DFT results

We ran r2SCAN+rVV10 on an isolated slab with 12 metal-atom layers built from bulk P21/c Hf0.5Zr0.5O2 in the (110) orientation (Hf and Zr in alternate planes, bare) (remark: not checked against measurements) and found that its average bond length of 2-fold coordinated O at the surface with the lower vacuum level is 1.99 Å, its mean Bader (AIM) charge per O atom bonded to 2 cations at the face whose vacuum level lies lower is -1.24 e, its average bond length of 3-fold coordinated O at the surface with the lower vacuum level is 2.11 Å and its mean Bader (AIM) charge per O atom bonded to 3 cations at the face whose vacuum level lies lower is -1.31 e. We ran r2SCAN+rVV10 on a free-standing (210) film of 3 cation layers cut from antipolar orthorhombic (Pbca) ZrO2 (indexed on a 10.1 × 5.3 × 5.1 Å cell, bare) (remark: not checked against measurements; it may have no barrier to the lower form; only metastable) and found that its ⟨M–O⟩ bond length of 2-coordinated O at the higher-vacuum-level termination is 2.02 Å, its avg. O Bader charge (bound to 2 cations, higher-E_vac face) is -1.27 e, its ⟨M–O⟩ bond length of 3-coordinated O at the higher-vacuum-level termination is 2.18 Å and its avg. O Bader charge (bound to 3 cations, higher-E_vac face) is -1.33 e.